Simulation summary

Formula & System & Functional & Remark & Thermochemical threshold at 0 K [eV] \\
\hline
ionizing collision of an electron with a free InCl$_2$(OH$_2$) molecule producing InCl(OH$_2$) + Cl⁺ + 2e & - & B2GP-PLYP-D3(BJ)//ωB97X-D3(BJ) & not checked against measurements & 14.87 \\
gas-phase dissociative ionization e⁻ + MeNH2 → CH3⁺ + NH2 + 2 e⁻ & parent molecule: methylamine & r²SCAN-D4//ωB97X-D3(BJ) & - & 13.38 \\
gas-phase dissociative electron attachment e⁻ + Sb(SiMe3) → Sb + SiMe3⁻ & - & B2GP-PLYP-D3(BJ)//ωB97X-D3(BJ) & not checked against measurements & 1.55 \\
the gas-phase ion-pair formation e⁻ + Sn(O)Me2 → Sn(O)Me⁺ (rearranged) + CH3⁻ + e⁻ & - & B2GP-PLYP-D3(BJ)//ωB97X-D3(BJ) & not checked against measurements & 7.65 \\
gas-phase dissociative ionization e⁻ + SiMe2Br → SiMeBr⁺ + CH3 + 2 e⁻ & - & r²SCAN-D4//ωB97X-D3(BJ) & not checked against measurements & 10.69 \\
dissociative electron ionisation of isolated SnF$_2$(OH) (products: SnF$_2$, OH⁺, 2 e⁻) & - & CCSD(T)//ωB97X-D3(BJ) & not checked against measurements & 14.51 \\
gas-phase ion-pair formation e⁻ + InH(NMe2)2 → InH(NMe2)⁺ + NMe2⁻ + e⁻ & - & ωB97M-V//ωB97X-D3(BJ) & not checked against measurements & 8.49 \\
the gas-phase dissociative ionization e⁻ + SbClBr → SbCl + Br⁺ + 2 e⁻ & - & B2GP-PLYP-D3(BJ)//ωB97X-D3(BJ) & not checked against measurements & 14.35 \\